compound, space group, case, theory, remark, result, experiment
Hf2Ta3C5, #71, "(010) surface plane, thickness t = 6.8 Å", PBE, -, density of electronic states g(E) within roughly 0.2 eV on either side of the Fermi level 0.198 states/eV per atom, -
In6TeS5, -, sheet, PET-OMAD-S (machine-learned potential), -, formation energy from the elements -0.47 eV per atom, -
GaAlTeO6, #113, -, r²SCAN, without LO-TO splitting, ω_max(Γ) 816 cm^-1, -
ordered GaP0.25As0.25Sb0.5, #156, "neutral As-on-Sb antisite (As(Sb)) (site 2 of 2), 32-atom supercell", SCAN, -, calculated energy gap between occupied and unoccupied states 0.000 eV, -
InAlO3, R3m, "N substituting for O (site 1 of 3), 8.33% N", LDA, -, total spin magnetic moment of the cell 1 Bohr magnetons; largest single-site spin moment (m_max) 0.584 Bohr magnetons, -
Hf3Zr3N6S2O, #8, -, PBEsol, -, formation energy from the elements -1.89 eV per atom, -
GaAl2As3, #119, "(100) surface plane, thickness t = 10.0 Å", HSE06@PBE, -, ionization potential 5.59 eV, -
Ga4Al2N3P3, #156, "C-for-N substitution (C(N)) (site 1 of 3), 11.1% C doping", PBE, doubtful, total spin magnetic moment of the cell 0.002 Bohr magnetons; largest single-site spin moment (m_max) 0.001 Bohr magnetons, -
body-centered cubic Ta, -, "(001) surface plane, thickness t = 11.5 Å", EAM (force field), -, surface energy σ 2.03 J m⁻², "Ta (bcc, Im-3m): mean surface energy = 2.9 J/m² (best value, extrapolated to 0 K)"
NbWSe3Te, #156, "In-for-Nb substitution (In(Nb)), 1 out of 4", PBE+D3(BJ), -, length of lattice vector a 3.356 angstrom; cell length c 13.41 angstrom; mean dopant–neighbour distance over the 6 closest atoms 2.908 angstrom; relative variation of the volume per atom 1.058 %, -
In2GaAs3, Imm2, "(100) surface, 6.3 Å film", PBE, -, ionization potential 4.88 eV, -
HfSn2SSe5, #8, -, rev-vdW-DF2, -, atomic volume 25.6 Å³ per atom, -
LaSH, #129, -, PBE, -, bulk modulus B_0 73 GPa, -
ordered In0.25Al0.75As, #8, -, r²SCAN, doubtful: it includes the strain energy of another functional's geometry, formation energy from the elements -0.55 eV per atom, -
ScGe2SbS5, #156, "sheet, 1L", MS2, doubtful, ionization potential 6.62 eV, -
Ni2SiO4, Fd-3m, "Al substituting for Ni, 1 in 8", PBE, -, ΔE_sub -4.11 eV, -
GeSi2N4, #11, "(100) surface plane, thickness t = 13.5 Å", PBEsol, -, calculated min. direct gap 1.749 eV, -
ordered Ta0.5Nb0.5C, #123, -, PBE, -, density of electronic states g(E) within roughly 0.4 eV on either side of the Fermi level 0.335 states/eV per atom, -
ZrO2, #137, -, PBE, -, calculated energy gap 4.02 eV, band gap = 5.8 eV (tetragonal)
beta-InSe, #194, "Sn-for-In substitution (Sn(In)), 1 out of 16", LDA, -, calculated energy gap between occupied and unoccupied states 0.000 eV, -
Mn2Fe3, #69, "(010) surface plane, thickness t = 7.8 Å", PBEsol, -, magnetic moment 1.81 Bohr magnetons per atom, -
InGa2Al2N5, Cm, "neutral N vacancy (next to 3 Ga and 1 In), 30-atom cell, from the pure elements", r²SCAN, -, formation energy E_f 3.55 eV, -
open-framework Si (Si24), Cmcm, "neutral Si vacancy (site 2 of 3), 60-atom cell, from the pure elements", MACE-MPA-0 (machine-learned potential), -, formation energy E_f 2.58 eV, -
YAl3N4, #12, "(100) surface plane, thickness t = 14.8 Å", PBE, -, mean nearest-neighbor separation 1.985 angstrom; vertical distance between the film's topmost and bottommost nuclei 13.91 angstrom; min. internuclear distance 1.774 angstrom, -
HfSnO4, Cmmm, "(010) surface, 3.4 Å film", PBE, -, surface energy σ 1.92 J m⁻², -
ordered W0.75Mo0.25Te2, #25, "neutral W monovacancy (V(W)) (site 2 of 3), 24-atom supercell", r²SCAN, -, calculated energy gap between occupied and unoccupied states 0.000 eV, -
SnSe2, -, "Bi-for-Sn substitution (Bi(Sn)) in a sheet, 25% Bi doping", HSE03, doubtful, total spin magnetic moment of the cell 0.500 Bohr magnetons; largest single-site spin moment (m_max) 0.054 Bohr magnetons, -
Ti2Al2CN, #44, "(010) surface plane, thickness t = 4.2 Å", PBE, doubtful: it includes the strain energy of another functional's geometry, surface energy σ 1.18 J m⁻², -
ordered Sn0.1Ge0.9, #160, "In-for-Sn substitution (In(Sn)), 1 out of 4", vdW-DF-cx, doubtful: it includes the strain energy of another functional's geometry, ΔE_sub 0.23 eV, -
CoNiSi2, #31, "(100) surface plane, thickness t = 6.3 Å", PBE, -, density of electronic states g(E) within roughly 0.2 eV on either side of the Fermi level 0.523 states/eV per atom, -
ordered Zr0.5Hf0.5O2, #115, -, PBE, -, length of lattice vector a 3.606 angstrom; cell length c 5.255 angstrom; density ρ 8.112 g cm⁻³; mean nearest-neighbor separation 2.072 angstrom; Hf–neighbour distance averaged over the 4 closest atoms 2.067 angstrom, -
ordered AlSb0.25As0.75, #215, -, PET-OMAD-S (machine-learned potential), -, bulk modulus B_0 62 GPa, -